Calculated properties

formula	symmetry	case	theory	result
Pt₃IrGe₂Si₂	Pm, No. 6	arsenic substituting for germanium (next to 2 Ge, 1 Ir and 5 Pt), 12.5% As	LDA	electronic density of states near the Fermi level (within about 0.4 eV) 0.286 states/eV per atom
face-centered cubic Co	-	substitutional gold impurity, 1 in 27	r²SCAN	electronic density of states near the Fermi level (within about 0.4 eV) 0.755 states/eV per atom; spin polarization near the Fermi level -65.47 %; max. atomic spin moment ms 1.910 μB